- monoclinic HfO₂ in P2₁/c, Rh substitutional on Hf (RhHf), charge 0, spin 1/2, about C1 symmetry, nucleus: Hf with 7 O at 2.04 to 2.22 Å, 3.17 Å from the atom with the most spin: DD-PBE0 on HSE06 geometries (remark: hardly checked against measurements for such a metal; the isotropic part lacks core polarization) Hf-177 isotropic HFCC 14.5 MHz, ¹⁷⁷Hf dipolar HFC A_dip (A∥ = A_iso + 2A_dip) 1.05 MHz